Computed values

compound; space group; system; theory; remark; result
rhombohedral In2Al3AsP4; R3m, no. 160; -; r²SCAN; -; volume per atom 23 A^3/atom
triclinic C10H6Se2; P-1, no. 2; -; rVV10; -; theoretical Eg 2.0 eV
orthorhombic YIn2Ga2P5; Immm, no. 71; -; r²SCAN; -; average DOS within approximately ±0.2 eV of the Fermi level 0.436 states/eV per atom
triclinic H2AlCl5; P1, no. 1; -; SevenNet-l3i5+D3(BJ) (machine-learned potential); without LO-TO splitting; highest Γ-point phonon frequency 2695 1/cm
Ti3Mo2Cu; P-3m1; -; EAM (force field); -; softest optical mode frequency at q = 0 (negative if unstable) 120.5 1/cm
tetragonal FeNi6Sb; P4/mmm, no. 123; -; PBEsol; -; formation energy from the elements -0.1 eV atom⁻¹
tetragonal Mn7Sn; I4/mmm, no. 139; -; r²SCAN; "not the ground state; doubtful"; theoretical Eg 0.0 eV
trigonal ZnHgSSe; P3m1, no. 156; under biaxial strain of -3% in the (10-10) plane; Stillinger-Weber (force field); -; "strain energy per atom 15.72 meV/atom; direction-averaged in-plane stress σip (positive for tension) -3.526 GPa"
monoclinic C4H16Cl4FeN2; P2_1/c, no. 14; at 1.5 GPa; rVV10; without LO-TO splitting; highest Γ-point phonon frequency 3226 1/cm
monoclinic CoPtPd6Si8; Pm, no. 6; -; MACE-MPA-0 (machine-learned potential); -; formation energy from the elements -0.6 eV atom⁻¹
hexagonal Nb3SnS6; P6_322, no. 182; -; MACE-MPA-0 (machine-learned potential); -; volume per atom 22 A^3/atom
monoclinic C4H21NO6; P2_1/m, no. 11; at 2 GPa; DD-r2SCANH; -; theoretical Eg 8.8 eV